Computed values

formula	symmetry	method	remark	result
In2Ga5P5Sb2	R3m	SevenNet-0 (machine-learned potential)	-	softest optical mode frequency at q = 0 (negative if unstable) 24.72 cm⁻¹
Zn5SeTe4	I-4m2	GGA-PBEsol	-	softest optical mode frequency at q = 0 (negative if unstable) 42.55 cm⁻¹
Cs3NbO4	I-42m	GGA-PBEsol	-	softest optical mode frequency at q = 0 (negative if unstable) 35.99 cm⁻¹; mean electronic dielectric constant ε∞ 2.930; zero-frequency electronic refractive index (directional average) 1.712; birefringence Δn (ne − no) 0.003
NiAuPd3In	P-6m2	PET-OMat-S (machine-learned potential)	-	softest optical mode frequency at q = 0 (negative if unstable) -55.02 cm⁻¹
ZnTiN2 (zinc titanium nitride)	I41/amd	PET-MAD-S 1.6 (machine-learned potential)	-	softest optical mode frequency at q = 0 (negative if unstable) -123.3 cm⁻¹
InScBi	P4/nmm	MACE-MPA-0 (machine-learned potential)	-	softest optical mode frequency at q = 0 (negative if unstable) 42.73 cm⁻¹
In3GaAs2Sb2	Pmm2	GGA-PBEsol	-	softest optical mode frequency at q = 0 (negative if unstable) 36.71 cm⁻¹
NbRu7	Fm-3m	GFN1-xTB (tight binding)	-	softest optical mode frequency at q = 0 (negative if unstable) -34.79 cm⁻¹
YScFe2CGe2	Cm	PET-OMat-S (machine-learned potential)	-	softest optical mode frequency at q = 0 (negative if unstable) 115.2 cm⁻¹
ZnSc2GeO6	P-3m1	SevenNet-l3i5+D3(BJ) (machine-learned potential)	-	softest optical mode frequency at q = 0 (negative if unstable) 47.79 cm⁻¹
Cs2AgSiBr5Cl	I4mm	PET-OMAD-S (machine-learned potential)	-	softest optical mode frequency at q = 0 (negative if unstable) 28.52 cm⁻¹
MoPt7	I4/mmm	MACE-MPA-0 (machine-learned potential)	-	softest optical mode frequency at q = 0 (negative if unstable) 74.04 cm⁻¹
Li2Ni3As	R-3m	PET-OMat-S (machine-learned potential)	-	softest optical mode frequency at q = 0 (negative if unstable) 104.2 cm⁻¹
CoPt2Cu2Al	Fmm2	EAM (force field)	doubtful: it relaxed to a cell whose proportions differ from the given one's by over 8%	softest optical mode frequency at q = 0 (negative if unstable) 27.92 cm⁻¹
CaBi2S4	R-3m	LDA	-	softest optical mode frequency at q = 0 (negative if unstable) 38.05 cm⁻¹
Cd4HgS3Te2	Cm	Stillinger-Weber (force field)	-	softest optical mode frequency at q = 0 (negative if unstable) 51.66 cm⁻¹